Calculated properties

| Formula | Symmetry | System | Method | Remark | Result |
|---|---|---|---|---|---|
| amorphous ternary oxide containing indium and gallium in a mole ratio of 1 to 1 | - | O atom (bonded to 2 In and 1 Ga; 3.55 Å from the defect) at an O vacancy holding one H (charge +1; as H on metal; the missing O was bonded to 1 In and 2 Ga; nearest metals Ga at 1.9 Å, In at 2.2 Å, Ga at 2.4 Å, Ga at 2.9 Å and Ga at 3.5 Å) | LAK on r2SCAN geometries | such values missed their lab check; a learned potential made the glass | C_Q(¹⁷O) 3.97 MHz |
| magnesium oxide (MgO) | - | Ti_{Mg}-B_{Mg}, charge 0, spin 3/2, about C1 symmetry, nucleus: O with 4 Mg at 1.97 to 2.08 Å and 1 Ti at 2.08 Å, 2.08 Å from the atom with the most spin | r2SCAN on HSE06 geometries | a state with opposed spins is lower; the ground state is unsure; in a test radical the isotropic part was over 25% off the all-electron value | ¹⁷O isotropic hyperfine coupling constant -14.2 MHz; anisotropic part b of the ¹⁷O hyperfine interaction (A∥ = a_iso + 2b) -2.87 MHz |
| gaseous ZnEt(NEtMe) | - | name: ethyl(ethylmethylamido)zinc | G0W0@ωB97X-D3(BJ)//ωB97X-D3(BJ) | not checked against measurements | binding energy of occupied level 20, counted from the highest, with levels of like energy grouped 23.8 eV; binding energy of occupied level 21, counted from the highest, with levels of like energy grouped 26.9 eV |
| InAlP2 (P-4m2) with Ge on 12.5% of the Al sites (1.4×10²¹ cm⁻³) | - | ordered alloy, periodic array of neutral dopants, at the undoped r2SCAN lattice, site symmetry -42m | DFT-r2SCAN | not checked against measurements | average first-shell distance around germanium 2.459 angstrom; Ge off-center displacement 0.00 angstrom; magnetic moment per dopant atom 0.91 Bohr magnetons; avg. NN bond length of the replaced host atom (undoped) 2.389 angstrom |
| intermetallic CoAl | #221 | in biaxial tension in (111), equal strains in the plane, free along its normal | DFT-r2SCAN | run without spin, though a magnetic state lies lower at the highest stress | Co-Al bond length (most elongated bond) under a biaxial strain of 0% 2.442 angstrom; Co-Al bond length (most elongated bond) under a biaxial strain of 0.8% 2.458 angstrom; Co-Al bond length (most elongated bond) under a biaxial strain of 2% 2.483 angstrom; Co-Al bond length (most elongated bond) under a biaxial strain of 4% 2.525 angstrom; Co-Al bond length (most elongated bond) under a biaxial strain of 6% 2.568 angstrom; Co-Al bond length (most elongated bond) under a biaxial strain of 8% 2.610 angstrom |
| amorphous SiO2 with 1.4 free OH per nm² | - | etch step (*O)2SiF2 + HF(g) → (*O)SiF3 + *OH (HF breaking the Si-O back bond, with a neighbouring group of the surface as the proton's relay; once the site has reacted with 1 HF), at the Si that starts bonded to F at 1.58, F at 1.58, O at 1.59 and O at 1.61 Å, whose 1.61 Å bond breaks, 1.45 nm² cell | r2SCAN+rVV10 | not checked against measurements; one patch of a glass that a learned potential made; one site of one small amorphous model; other bonds change too; the surface is metastable, as it has a lower form | E(product) − E(separated reactants) -0.89 eV |
| the reaction Ru(acac)2(CO)2* → Ru(acac)2(CO)* + CO* on Ru(0001) precovered with 13.2 Al per nm² | - | 1.59 nm² cell, acac: acetylacetonate | rev-vdW-DF2 | this method missed its lab check on clean surfaces' barriers; the barrier may be far too high, as the path may not begin at the reactant's lowest pose; the surface itself rearranges; the search may have missed a lower arrangement of the layer | transition-state energy referenced to the vapor-phase reactant -1.88 eV |
| 4H-SiC | #186 | Gd_{C} defect, 4H polytype, quasi-cubic (k) C site, charge +2, 1 unpaired electron, Gd relaxed off the site | DFT-r2SCAN | - | interatomic distance between Gd and the 3rd through 4th nearest of the silicon atoms neighboring it or its unrelaxed position 2.68 angstrom; Gd–Si bond-stretching force constant (3rd to 4th closest Si atoms among the neighbours of Gd and of its original site) 8.5 eV/Å² |
| H2PO4⁻ attack on an Al(OH)2(H2O)-OAl(OH)2(H2O) cluster representing Al2O3 with Al–O bond rupture in aqueous medium | - | 3 further explicit waters, etchant at 1 mol/L, a path on which the metal first binds the new group | r2SCAN-D4/SMD//B3LYP-D4 | this method missed its lab check; the metal has fewer neighbors than in many solids, so may react far more easily than its film; the metal may hold too few waters; ωB97M-V's barriers on metals are below measured ones; forms with a further bridge, which can be much lower, were left out | Gibbs free energy of activation ΔG‡ at 25 °C for the greatest climb from the reactants or any previously reached minimum 29.8 kJ/mol; log10 of the reaction rate per bond in 1/s from the Eyring equation at 25 °C with 1 M etchant 7.6 |
| bare β-Si3N4 (0001) surface | - | Cl atom (bonded to Ta; Cl-Ta 2.30 Å) of intact adsorbed TaCl5, coverage 0.67 per nm² | r2SCAN on r2SCAN+rVV10 geometries | the surface is metastable, as it has a lower form; partly dissociated, with a bond stretched by over 18% | atoms-in-molecules (AIM) charge on Cl in the ground state -0.51 e |
| GeSe2 glass | - | one H2 molecule, at one cell's lowest site, centred 3.56 Å from the nearest atom of the undisturbed glass, closest contact H to Se 3.33 Å | PBE0-D3(BJ) on r2SCAN+rVV10 geometries | not checked against measurements; a learned potential made the glass | ΔE_sol (free gas → dissolved state, negative if exothermic) -0.16 eV |
| wurtzite GaN | P63mc | Mn on Ga's site next to O on N's site, charge +1, spin 2, about Cs symmetry, nucleus: Mn with 3 N at 1.93 to 1.94 Å and 1 O at 2.15 Å, part of the defect and with the most spin | r2SCAN on HSE06 geometries | not checked against measurements | CQ(⁵⁵Mn) 63.4 MHz |
| Si0.5Ge0.5(100), with OH on each dimer's Si and H on its Ge, on alternate sides of the row | - | F atom (in C5H2F6O2; bonded to C; one of 6 alike) of reacted hexafluoroacetylacetone (enol) (inserted into a surface Ge-Si bond), coverage 0.82 per nm² | HSE06 ΔSCF on r2SCAN+rVV10 geometries | not checked against measurements; one random arrangement of the alloy; other products may be lower | F 1s chemical shift relative to F bonded to C in gas-phase Hhfac, mean over 6 alike atoms -2.12 eV |
| ideal fcc Cu crystal | - | pulled normal to (551) at 0 K with the lateral lattice held and no shear, in its smallest cell, which allows no slip, tension positive | DFT-r2SCAN | - | σn at ε = 30% 21.9 GPa; σn at ε = 33% 21.9 GPa; σn at ε = 36% 21.8 GPa |
| Pt | - | V_{Pt}-mediated Mo_{Pt} diffusion, path: the lowest for long-range travel | DFT-PBEsol | an unconfirmed saddle; this method missed its lab check | lowest principal value of the elastic dipole difference, saddle point minus orientation-averaged ground state (positive = expansive) 1.2 eV; middle eigenvalue of ΔP = P_saddle − ⟨P_ground state⟩, with ⟨ ⟩ the average over orientations (positive for lattice expansion) 4.0 eV; ΔP_max, largest principal elastic dipole of the transition state after subtracting the orientation-averaged ground-state dipole (positive for dilatation of the crystal) 13.3 eV |
| reaction Ir(CH2CHCHCH2)(Cp)* → Ir(CH2CHCHCH2)* + (Cp)* on Ir(211) precovered with 5.5 H per nm² | - | 1.82 nm² cell | r2SCAN+rVV10//rev-vdW-DF2 | the same calculation in rev-vdW-DF2 missed its lab check on clean surfaces' barriers; the barrier may be far too high, as the path may not begin at the reactant's lowest pose; the clean surface was searched harder than the layer; DFT didn't follow the whole path; the clean surface's value is doubtful; it binds differently on the clean surface | ΔETS relative to the clean surface (gas-phase reference for both) 2.77 eV |